{"formula": "near-interface hydrogen interstitial in Al2O3/4H-SiC(0001)", "case": "2.5 Å into the 4H-SiC from interface 1, the Si face, (0001), of 4H-SiC against Al2O3, bonded to 1 C + 1 Si at charge +1, bonded to 3 Si at charge -1", "xc": "r2SCAN meta-GGA", "remark": "one site in one model; a metastable level in HSE06; the same calculation in HSE06 missed its lab check", "(0/-1) charge transition level above the VBM of 4H-SiC [eV]": 0.89}
{"formula": "O vacancy near where SiO2 meets the (11-20) face of 4H-SiC", "case": "4.0 Å from interface 2 in a-SiO2, coordinated by 2 Si", "xc": "TASK", "remark": "one site in one model; one charge is only metastable; not converged with the cell's size; the same calculation in HSE06 missed its lab check", "(+1/0) charge transition level above the VBM of 4H-SiC [eV]": -0.05}